When CCHCHCHCCHCHC(ads) → CCHCHCHC(ads) + CHCHC(ads) on I-covered Rh(111), initial I coverage 3.0 atoms nm⁻² (A = 1.01 nm²) is calculated with rev-vdW-DF2 (remark: this method missed its lab check on clean surfaces' barriers), the reaction barrier measured from the adsorbed reactant is 1.16 eV, the reverse reaction barrier with respect to separately adsorbed products is 1.45 eV and the coverage-induced shift of the transition-state energy from its clean-surface value, both relative to the gas phase is 0.65 eV. When the aqueous cleavage of the Si-N bond of SiH(OH)2-NHSiH3 (a cluster model of silicon nitride) by acid hydrolysis with H3O⁺ (3 further explicit waters, etchant at 1 mol/L, associative path) is calculated with PBE0-D3(BJ)/SMD//B3LYP-D4 (remark: this method missed its lab check; the vibrations don't confirm a saddle), the ΔG_TS1 relative to the sum of the isolated reactants (Si–O bond making, T = 25 °C) is 41.8 kJ mol⁻¹. When the vapor-phase conversion of TiBr4 and Si2H6 into TiHBr3 and SiH3SiH2Br by exchange of ligands is calculated with ωB97M-V//ωB97X-D3(BJ) (remark: not checked against measurements), the enthalpy of reaction at 298 K is 76.5 kJ mol⁻¹, the Δ_rG(100 °C, 1 bar) is 62.9 kJ mol⁻¹, the Δ_rG(200 °C, 1 bar) is 59.0 kJ mol⁻¹, the Δ_rG(300 °C, 1 bar) is 55.0 kJ mol⁻¹ and the Δ_rG(400 °C, 1 bar) is 51.0 kJ mol⁻¹. When the reaction O-H* + MoO2Cl2 → O-MoO2Cl* + HCl at a full inhibitor layer of pyrrole (bound by pyrrole + OH* → C4H4N* + H2O; 2.7 per nm²), less one molecule per cell, on amorphous Al2O3 film surface with an areal OH density of 7.2/nm² (1.11 nm² surface unit cell, gas-phase pressure of 10 Pa) is calculated with transition-state theory on rev-vdW-DF2//r2SCAN+rVV10 (remark: not checked against measurements; one patch of a glass that a learned potential made; the slab has a lower form; with estimated vibrations), the E_A (Arrhenius) for volatile product desorption at 400 °C is 0.35 eV and the log10 of the first-order rate constant for desorption of the gaseous product in s⁻¹ at 400 °C is 12.4. We ran r2SCAN-D4//PBE0-D3(BJ) on the gas-phase reaction ZnCl(acac) → Zn(acac) + Cl (acac: acetylacetonato) and found that its bond dissociation enthalpy, ΔH_298 is 444.9 kJ mol⁻¹. We ran HSE06-D3(BJ)//r2SCAN+rVV10 on a neutral C atom on As's site in clean (001) surface of GaAs in the c(4×4)α reconstruction (surface supercell of 1.28 nm²) (remark: r2SCAN+rVV10 missed its lab check; its electronic state is in doubt; may include the trapping of the dopant's carrier) and found that its segregation energy from the eighth atomic layer to the sixth atomic layer (negative if favourable) is 0.03 eV. When a free-standing (-111) film of 5 cation layers cut from monoclinic (P21/c) ZrO2 (with 1 × (O replaced by 2 Cl) on each face per 44 Å² cell) is calculated with r2SCAN+rVV10 (remark: not checked against measurements), the average bond length of 2-fold coordinated surface Cl is 2.67 Å, the mean QTAIM charge of surface Cl with 2 nearest-neighbour cations is -0.69 e, the average bond length of 3-fold coordinated surface O is 2.12 Å, the mean QTAIM charge of surface O with 3 nearest-neighbour cations is -1.31 e, the average bond length of 4-fold coordinated surface O is 2.19 Å and the mean QTAIM charge of surface O with 4 nearest-neighbour cations is -1.34 e. We ran ωB97M(2)//PBE0-D3(BJ) on the gas-phase reaction vtms → SiH(CH3)3 + C2H2 (vtms: vinyltrimethylsilane, SiC5H12) (remark: not checked against measurements) and found that its reaction enthalpy at 298 K is 176.7 kJ mol⁻¹. We ran r2SCAN meta-GGA on monoclinic ZrO2 in P21/c symmetry with an Si fraction of 6.25% on the cation sites, dopants occupying neighbouring cation planes in turn, the planes normal to c of the polar phase (no external stress, supercell composition Zr30Si2O64) (remark: the monoclinic phase is strongly distorted) and found that its direction-averaged clamped-strain static permittivity is 19.2, its ε_min^S (static, smallest principal value) is 16.3, its median principal value of the static relative permittivity tensor, constant strain is 19.3 and its largest principal low-frequency dielectric constant, clamped (fixed strain) is 22.0. When Mg at the coincidence interface of Cu(111) with Al-terminated α-Al2O3(0001) (one solute atom per 0.72 nm², matched at 13:4 surface cells, rotated by 13.9°, Al2O3 strained by -4.2% and -4.2%) is calculated with r2SCAN meta-GGA (remark: this method missed its lab check; an idealized interface, with no sites tried inside the Al2O3; the cell's two interfaces act on each other across the thin layer; the fracture surfaces are metastable), the Δ(2γ_int) per solute atom in the Rice-Wang model, solute on the Cu fracture surface (negative = embrittling) is 1.37 eV and the change in work of separation per unit area (solute on the Cu fracture surface) is 0.30 J/m2. We ran HSE06 hybrid DFT on Fe in an interstitial position complexed with Ga at a substitutional site (Fe_i–Ga_Si) in c-silicon (charge 0, spin 3/2, about C3v symmetry, nucleus: Si with 4 Si at 2.34 to 2.36 Å, 4.79 Å from the atom with the most spin, mean of 3 alike) (remark: the isotropic part lacks core polarization) and found that its isotropic hyperfine constant a(²⁹Si) is 2.99 MHz and its anisotropic ²⁹Si hyperfine constant b (A∥ = a + 2b) is -0.22 MHz. When the complex of SiCl3I with AlClI2 formed when SiCl4 and AlI3 exchange ligands in the gas phase (S = 0) is calculated with r2SCAN-D4//ωB97X-D3(BJ) (remark: not checked against measurements), the enthalpy relative to the separated reactants at 298 K is -15.5 kJ mol⁻¹. When the reaction Ga(CH3)3(g) + H* → Ga(CH3)2* + CH4(g) (exchange with a surface group; the molecule's C atom bonds to the surface group's H atom, and the rest of the molecule stays on the surface) at a surface N atom on GaN (000-1) face covered with adsorbed hydrogen (75% H coverage of the top-layer atoms, lateral cell area 1.05 nm²) is calculated with transition-state theory on ωB97M-V//r2SCAN+rVV10 (remark: not checked against measurements), the log rate (base 10, s⁻¹ per free site) with the gas at 1 Torr as the initial state, at 700 °C is 0.8, the log rate (base 10, s⁻¹ per free site) with the gas at 1 Torr as the initial state, at 900 °C is 0.7, the log rate (base 10, s⁻¹ per free site) with the gas at 1 Torr as the initial state, at 1100 °C is 0.7, the log10 of the rate constant in s⁻¹ from the adsorbed state at 700 °C is 5.8, the log10 of the rate constant in s⁻¹ from the adsorbed state at 900 °C is 7.2 and the log10 of the rate constant in s⁻¹ from the adsorbed state at 1100 °C is 8.2. When a single Mo adatom on the Cu(111) surface alloy with 25 at.% W in the outermost layer is calculated with r2SCAN+rVV10 (remark: this method missed its lab check on metal adatoms; the adatom is metastable, as it's lower once it enters or rearranges the surface; functionals disagree on its spin; the added element's arrangement is assumed), the adatom adsorption energy E_ads (gas-phase atom as zero, negative if bound) is -3.915 eV. When tetragonal (P4mm) BaTiO3(001) sandwiched between short-circuited Cr(001) electrodes (16 cation planes thick, ending in TiO2 below and BaO above, bcc Cr strained to fit the film, single domain, polarized away from the top interface) is calculated with r2SCAN+rVV10 (remark: the same calculation in HSE06 missed its lab check; an interface reacted; carriers spilled into the film in r2SCAN+rVV10, so barriers and fields reflect a pinned band edge, not the interface), the electron barrier Φ_e at the interface with negative bound polarization charge is -0.44 eV, the n-type SBH (polarization into the interface) is 0.01 eV, the p-type SBH (polarization away from the interface) is 2.67 eV and the hole Schottky barrier height with polarization pointing toward the interface is 2.23 eV. When a free-standing HfO2 slab (parent phase: tetragonal P42/nmc, orientation: (110), cation layers: 6) (indexed with a = 3.6 Å, b = 3.6 Å, c = 5.2 Å, no adsorbates, symmetry imposed) is calculated with r2SCAN+rVV10 (remark: not checked against measurements; keeps its phase only while its symmetry is held), the cation interlayer distance d_1,2, counted from the surface and averaged over the two sides of the slab is 2.581 Å, the cation interlayer distance d_2,3, counted from the surface and averaged over the two sides of the slab is 2.550 Å and the cation interlayer distance d_3,4, counted from the surface and averaged over the two sides of the slab is 2.537 Å. We ran ωB97M-V/C-PCM//B3LYP-D4 on the aqueous cleavage of the Si-O bond of SiF3-OSi(OH)3 (a cluster model of SiO2) by water (helped by H3PO4) (3 further explicit waters, etchant at 1 mol/L, associative path) (remark: this method missed its lab check; the change with temperature is unreliable) and found that its lg(k/s⁻¹) per bond from Eyring theory at 80 °C and c(etchant) = 1 mol/L is 3.8 and its lg(k/s⁻¹) per bond from Eyring theory at 160 °C and c(etchant) = 1 mol/L is 3.3. We ran r2SCAN+rVV10 on Mo(NMe2)4 adsorbed on amorphous Si3N4 with 4.3 NH2 and 4.3 NH per nm² (molecularly adsorbed at 0.86 per nm²) (remark: not checked against measurements; partly dissociated, with a bond stretched by over 18%; one small patch, and a learned potential made the glass; the surface is metastable, as it has a lower form; a bond of the surface opens) and found that its adsorption energy, negative when adsorption is favourable is -1.30 eV. When the reaction SiH3CH3(g) → SiH2CH3* + H* (dissociative adsorption) at the two atoms of one dimer (bare Si and bare Si) on clean Si(001)-2x1, one subsurface Sn just under the site (surface supercell of 2.36 nm²) is calculated with RPBE//r2SCAN+rVV10 (remark: not checked against measurements), the pre-reaction adsorption energy, negative when bound is 0.08 eV and the energy of reaction, from isolated reactants to product is -1.63 eV. When V_O defect in amorphous In-Ga oxide, In/Ga = 1/1 (mean over 8 sampled sites, local environment of O: 1 In + 2 Ga) is calculated with HSE06 hybrid DFT (remark: a learned potential made the glass; not checked against measurements; the RPA puts such levels lower in energy; some of its traps are shallow in r2SCAN, and may ionise in a larger cell), the +2/0 transition level below the conduction band, with both charges kept at one site is -0.11 eV. We ran rev-vdW-DF2//r2SCAN+rVV10 on the reaction MoCl5 → MoCl4* + Cl* at a full inhibitor layer of (dimethylamino)trimethylsilane (bound by SiMe3(NMe2) → SiC5H14N* + ½ H2; 1.8 per nm²), less one molecule per cell, on bare Pt(111) (1.67 nm² cell) (remark: not checked against measurements; an unconfirmed saddle) and found that its energy of the transition state with respect to the separated reactants is -2.82 eV and its ΔE_TS = E_TS(with inhibitor) − E_TS(without inhibitor), best site on each surface is -0.46 eV. When an isolated neutral Mg–Mo atom pair (lowest of the calculated electronic states) is calculated with scalar-relativistic r2SCAN, the energy of the second-lowest electron configuration found relative to the lowest at r = 2 Å is 0.03 eV, the energy of the second-lowest electron configuration found relative to the lowest at r = 2.2 Å is 0.47 eV and the energy of the second-lowest electron configuration found relative to the lowest at r = 2.4 Å is 0.87 eV. When gaseous OPh⁺ (singlet, cation of: phenoxyl radical) is calculated with ωB97X-D3(BJ), the zero-point vibrational energy is 2.535 eV. When the reaction Al(CH3)3* + TiF4* → Al(CH3)3F* + TiF3* on Al-terminated γ-TiAl(110) is calculated with rev-vdW-DF2 (remark: this method missed its lab check; a much lower path may exist; only an estimate, as no saddle converged; further bonds break past the saddle), the activation barrier from reactants adsorbed at infinite separation is 1.76 eV.